Simulation summary

intermetallic Lu3Pd6Ag2Au (space group C2/m) by vdW-DF2 (remark: doubtful: it includes the strain energy of another functional's geometry) -> energy of mixing from LuPd2Ag and LuPd2Au in the P4/mmm structure 0.467 meV/atom